First-principles data

Mo1 P1 (space group P-6m2, no. 187)
functional: DFT-r2SCAN
C$_{13}$: 152.6 GPa
C$_{33}$: 514.7 GPa
C$_{44}$: 174.4 GPa
ν (Hill average): 0.237
polycrystalline P-wave velocity: 7.631 km/s
transverse acoustic velocity v$_T$ in polycrystalline form: 4.480 km/s

Al2 Pd1 V1 (space group P4/mmm, no. 123)
functional: DFT-PBEsol
C$_{13}$: 141.0 GPa
C$_{33}$: 184.5 GPa
C$_{44}$: 105.7 GPa
isotropically averaged Drude plasma energy: 4.121 eV
ω$_p$ (basal plane): 4.029 eV
ω$_p$ ∥ c: 4.298 eV

Cd1 Ga1 In1 Te4 (space group I-4, no. 82)
functional: DFT-PBEsol
C$_{13}$: 21.64 GPa
C$_{33}$: 42.30 GPa
C$_{44}$: 21.51 GPa
ν (Hill average): 0.262
polycrystalline P-wave velocity: 2.945 km/s
transverse acoustic velocity v$_T$ in polycrystalline form: 1.674 km/s

SrMgO2 (space group P3121)
functional: DFT-PBEsol
C$_{13}$: 56.61 GPa
C$_{33}$: 141.8 GPa
C$_{44}$: 36.33 GPa
ν (Hill average): 0.315
polycrystalline P-wave velocity: 6.050 km/s
transverse acoustic velocity v$_T$ in polycrystalline form: 3.144 km/s

Mg3 Te7 Zn4 (space group R3m, no. 160)
functional: DFT-PBEsol
C$_{13}$: 27.32 GPa
C$_{33}$: 78.87 GPa
C$_{44}$: 12.82 GPa
ν (Hill average): 0.329
polycrystalline P-wave velocity: 3.674 km/s
transverse acoustic velocity v$_T$ in polycrystalline form: 1.854 km/s

Au2 Pt1 Zn1 (space group I-4m2, no. 119)
functional: DFT-PBEsol
C$_{13}$: 163.7 GPa
C$_{33}$: 229.2 GPa
C$_{44}$: 44.97 GPa
isotropically averaged Drude plasma energy: 6.743 eV
ω$_p$ (basal plane): 5.854 eV
ω$_p$ ∥ c: 8.238 eV

La2PtS (space group R-3m)
functional: DFT-PBEsol
C$_{13}$: 59.16 GPa
C$_{33}$: 126.4 GPa
C$_{44}$: 22.93 GPa
ν (Hill average): 0.340
polycrystalline P-wave velocity: 3.711 km/s
transverse acoustic velocity v$_T$ in polycrystalline form: 1.826 km/s

Ba1 P2 Ta1 (space group R-3m, no. 166)
functional: DFT-PBEsol
C$_{13}$: 69.89 GPa
C$_{33}$: 178.5 GPa
C$_{44}$: 82.82 GPa
ν (Hill average): 0.261
polycrystalline P-wave velocity: 4.717 km/s
transverse acoustic velocity v$_T$ in polycrystalline form: 2.683 km/s

O3 Pd1 Sr1 (space group P6$_3$22, no. 182)
functional: DFT-PBEsol
C$_{13}$: 66.61 GPa
C$_{33}$: 264.6 GPa
C$_{44}$: 47.39 GPa
ν (Hill average): 0.313
polycrystalline P-wave velocity: 5.376 km/s
transverse acoustic velocity v$_T$ in polycrystalline form: 2.804 km/s

CsK2I3 (space group P-3m1)
functional: N12
C$_{13}$: 7.40 GPa
C$_{33}$: 14.44 GPa
C$_{44}$: 7.52 GPa
ν (Hill average): 0.274
polycrystalline P-wave velocity: 2.220 km/s
transverse acoustic velocity v$_T$ in polycrystalline form: 1.239 km/s

La2 Sn1 Y1 (space group P4/mmm, no. 123)
functional: DFT-HSE06
C$_{13}$: 34.39 GPa
C$_{33}$: 76.70 GPa
C$_{44}$: 39.08 GPa
ν (Hill average): 0.242
polycrystalline P-wave velocity: 3.585 km/s
transverse acoustic velocity v$_T$ in polycrystalline form: 2.092 km/s

Mo1 V2 Zn1 (space group P4/nmm, no. 129)
functional: DFT-PBEsol
C$_{13}$: 123.1 GPa
C$_{33}$: 222.9 GPa
C$_{44}$: 41.56 GPa
maximum site-projected spin moment: 0.736 Bohr magnetons
ν (Hill average): 0.356
polycrystalline P-wave velocity: 5.593 km/s

BaAl2PbO6 (space group R-3)
functional: DFT-PBEsol
C$_{13}$: 37.50 GPa
C$_{33}$: 174.2 GPa
C$_{44}$: 24.48 GPa
ν (Hill average): 0.295
polycrystalline P-wave velocity: 5.506 km/s
transverse acoustic velocity v$_T$ in polycrystalline form: 2.967 km/s

ZnHfN2 (space group I41/amd)
functional: DFT-PBEsol
C$_{13}$: 148.0 GPa
C$_{33}$: 169.4 GPa
C$_{44}$: 116.1 GPa
ν (Hill average): 0.281
polycrystalline P-wave velocity: 5.680 km/s
transverse acoustic velocity v$_T$ in polycrystalline form: 3.133 km/s

Cd3 Mg3 S2 Se4 (space group P3m1, no. 156)
functional: DFT-PBEsol
C$_{13}$: 37.87 GPa
C$_{33}$: 79.49 GPa
C$_{44}$: 13.42 GPa
ν (Hill average): 0.366
polycrystalline P-wave velocity: 4.149 km/s
transverse acoustic velocity v$_T$ in polycrystalline form: 1.910 km/s

Co1 Ge1 Ni1 Zn1 (space group I-4m2, no. 119)
functional: DFT-PBEsol
C$_{13}$: 179.0 GPa
C$_{33}$: 210.6 GPa
C$_{44}$: 96.36 GPa
ν (Hill average): 0.365
polycrystalline P-wave velocity: 5.385 km/s
transverse acoustic velocity v$_T$ in polycrystalline form: 2.485 km/s